Calculated properties

The (001) surface of monoclinic MnSb2S4 (space group C2/m) (ending in S over Sb, from the bulk band edges) was studied in DFT-HSE06, where its ionization energy equals 5.27 eV.
The (001) surface of Sr3CaCu4O8 (space group Pmmm) (ending in SrO over CuO, SrO, CuO and CaO, from the bulk band edges) was studied in DFT-r2SCAN, where its ionization energy equals 2.61 eV.
GaBa2LiS4 (001) (space group P2_1/m) (terminated by Ba over S, from the bulk band edges) was studied in r²SCAN+rVV10, where its ionization energy equals 4.25 eV.
CuAu-ordered Ga2SbAs (001) (terminated by half a plane of Ga over Sb, from the bulk band edges) was studied in r²SCAN+rVV10, where its ionization energy equals 4.44 eV.
alpha-Hg3S2Cl2 (100) (space group I2_13) (terminated by 2 Cl over 2 Hg, from the bulk band edges) was studied in r²SCAN+rVV10, where its ionization energy equals 7.38 eV.
α-La2S3 (201) (terminated by La (out of LaS) over half a plane of S, S (out of LaS), S, La (out of LaS), S, half a plane of S, S (out of LaS) and 4 La, from the bulk band edges) was studied in r²SCAN+rVV10, where its ionization energy equals 5.22 eV.
Within DFT-HSE06, the (10-10) surface of InAlO3 (space group P63/mmc) (ending in AlO2 over In2O2, from the bulk band edges) is found to have an ionization energy of 6.95 eV.
The (111) surface of Sr2OsH6 (space group Fm-3m) (ending in Sr over 3 H, from the bulk band edges) was studied in DFT-HSE06, where its ionization energy equals 3.94 eV.
The (11-1) surface of two-layer pseudowollastonite (CaSiO3) (terminated by O over SiO, O and Ca, from the bulk band edges) was studied in DFT-r2SCAN, where its ionization energy equals 7.33 eV.
The (110) surface of Ag3FeF8 (space group P1) (ending in 2 F over F and F, from the bulk band edges) was studied in DFT-r2SCAN, where its ionization energy equals 8.31 eV.
Within r²SCAN+U, Th2S3-type Ti2O3 (101) (space group Pnma) (terminated by O over O and Ti, from the bulk band edges) is found to have an ionization energy of 4.42 eV.
Within DFT-HSE06, VNaSi2O6 (110) (space group C2/c) (terminated by O over VO, from the bulk band edges) is found to have an ionization energy of 6.58 eV.
Within DFT-r2SCAN, CaBa2O2F2 (103) (space group I4/mmm) (terminated by half a plane of O over F, from the bulk band edges) is found to have an ionization energy of 3.86 eV.
The (001) surface of Zn2MoO4(TeO3) (space group P21) (ending in Te over O, from the bulk band edges) was studied in DFT-HSE06, where its ionization energy equals 7.68 eV.
In2Ba7Se6F8 (001) (space group C2/m) (terminated by half a plane of BaF2 over Ba, from the bulk band edges) was studied in DFT-HSE06, where its ionization energy equals 4.68 eV.
Within r²SCAN+rVV10, CaBa4S5 (10-14) (space group R-3m) (terminated by half a plane of CaS over Ba, from the bulk band edges) is found to have an ionization energy of 4.62 eV.
chalcopyrite SnMgAs2 (001) (space group I-42d) (terminated by half a plane of As over MgSn, from the bulk band edges) was studied in DFT-HSE06, where its ionization energy equals 5.53 eV.
InGeS3 (2-1-15) (space group P-31m) (terminated by 0.5 S (out of InGeS3) over Ge0.5S1.5 (out of InGeS3), InGe0.5S1.5 (out of InGeS3), InGeS2.5 (out of InGeS3) and InGeS3, from the bulk band edges) was studied in r²SCAN+rVV10, where its ionization energy equals 6.90 eV.
C4H14Br4N2Pb (-111) (space group P-1) (terminated by Br over HBr, from the bulk band edges) was studied in r²SCAN+rVV10, where its ionization energy equals 6.05 eV.
Within r²SCAN+U, MnMgGe2O6 (001) (space group C2/c) (terminated by 2 O over O, from the bulk band edges) is found to have an ionization energy of 5.98 eV.
alpha-Bi2Mg3 (0001) (space group P-3m1) (terminated by Mg over Bi, from the bulk band edges) was studied in r²SCAN+rVV10, where its ionization energy equals 3.45 eV.
RbSmC2O6 (11-1) (space group C2/c) (terminated by SmCO3 over O, from the bulk band edges) was studied in DFT-r2SCAN (remark: 4f levels left out), where its ionization energy equals 6.03 eV.
β-SiB3 (110) (terminated by half a plane of B over Si and 2 B, from the bulk band edges) was studied in DFT-r2SCAN, where its ionization energy equals 5.16 eV.
Ba7FeB6O18 (100) (space group P-1) (terminated by B over O, from the bulk band edges) was studied in DFT-HSE06, where its ionization energy equals 5.43 eV.
Y3LaO6 (001) (space group C2) (terminated by YO3 over 2 Y, from the bulk band edges) was studied in DFT-HSE06, where its ionization energy equals 5.72 eV.
Within DFT-HSE06, the (112) surface of MgB2C2 (space group Cmce) (ending in half a plane of B4C2 over C, from the bulk band edges) is found to have an ionization energy of 4.76 eV.
Ba4Si3Br2 (100) (space group P2_1/c) (terminated by Br over Br, from the bulk band edges) was studied in r²SCAN+rVV10, where its ionization energy equals 3.88 eV.
cubic antiperovskite Na3OCl (110) (terminated by half a plane of Na over NaOCl, from the bulk band edges) was studied in DFT-r2SCAN, where its ionization energy equals 3.13 eV.
Within DFT-r2SCAN, AgZrO5As (11-1) (space group C2/c) (terminated by Ag over O, from the bulk band edges) is found to have an ionization energy of 7.11 eV.
Within DFT-HSE06, stillwellite-type BaBPO5 (10-10) (terminated by half a plane of O over half a plane of O and BaP, from the bulk band edges) is found to have an ionization energy of 8.02 eV.
Within r²SCAN+rVV10, the (010) surface of HgGeSe (space group Pmn21) (ending in Hg over Ge, from the bulk band edges) is found to have an ionization energy of 4.68 eV.
P2S7 (100) (space group P2_1/c) (terminated by S over S, from the bulk band edges) was studied in DFT-HSE06, where its ionization energy equals 6.94 eV.